MnFe7B8 (Cm) by SCAN+rVV10 => calculated VBM–CBM gap 0.00 eV
C54 TiGe2 (Fddd), +1% biaxial strain in the (010) plane, other dimensions held by LDA => calculated VBM–CBM gap 0.00 eV; vs experiment: unstrained TiGe2 (Fddd): band gap 0 eV (metallic, no gap)
copper peroxide (No. 141) by LDA (VWN) => calculated VBM–CBM gap 0.00 eV
PdLaSb2 (No. 129) by HSE12 => calculated VBM–CBM gap 0.00 eV